{"compound": "cubic yttrium(III) oxide", "space_group": "No. 206", "system": "substitutional aluminum impurity at the yttrium site paired with a substitutional nitrogen impurity at the oxygen site, charge +2, spin 1/2, on the Y site with 6 O at a mean 2.28 Å, about C1 symmetry, nucleus: Al with 3 O at 1.78 to 1.81 Å and 1 N at 1.92 Å, part of the defect, 1.92 Å from the atom with the most spin", "method": "DD-PBE0 on HSE06 geometries", "remark": "the sign means little, as η is near 1", "²⁷Al C_Q [MHz]": -6.14}
{"compound": "w-aluminum nitride", "system": "substitutional silicon impurity at the aluminum site paired with a substitutional zinc impurity at the aluminum site, charge +1, spin 1/2, about C1 symmetry, nucleus: Al with 4 N at 1.86 to 1.92 Å, 1.9 Å from the atom with the most spin", "method": "DD-PBE0 on HSE06 geometries", "²⁷Al C_Q [MHz]": -4.37, "∫(ρ↑ − ρ↓) dV over the atom's Voronoi cell [electrons]": -0.002}
{"compound": "α-aluminium oxide", "space_group": "No. 167", "system": "substitutional calcium impurity at the aluminum site paired with a substitutional zirconium impurity at the aluminum site, charge -1, spin 1/2, about C3 symmetry, nucleus: Al with 6 O at 1.84 to 2.01 Å, 3.53 Å from the atom with the most spin, mean of 3 alike", "method": "DD-PBE0 on HSE06 geometries", "²⁷Al C_Q [MHz]": -4.88, "∫(ρ↑ − ρ↓) dV over the atom's Voronoi cell [electrons]": 0.001}
{"compound": "HZO", "space_group": "No. 7", "system": "substitutional aluminum impurity at the zirconium site paired with a substitutional yttrium impurity at the hafnium site, polar orthorhombic phase, Hf and Zr in alternate (001) planes, charge -1, spin 1/2, about C1 symmetry, nucleus: Al with 6 O at 1.92 to 2.01 Å, part of the defect, 1.92 Å from the atom with the most spin", "method": "PBEsol on HSE06 geometries", "remark": "this charge is never the stable one", "²⁷Al C_Q [MHz]": 3.54, "∫(ρ↑ − ρ↓) dV over the atom's Voronoi cell [electrons]": -0.006}
{"compound": "tetragonal zirconium orthosilicate", "space_group": "No. 141", "system": "substitutional aluminum impurity at the silicon site paired with a substitutional aluminum impurity at the silicon site, charge -1, spin 1/2, about Cs symmetry, nucleus: Al with 4 O at 1.70 to 1.81 Å, part of the defect, 1.81 Å from the atom with the most spin", "method": "PBEsol on HSE06 geometries", "remark": "this charge is never the stable one; the sign means little, as η is near 1", "²⁷Al C_Q [MHz]": 10.8}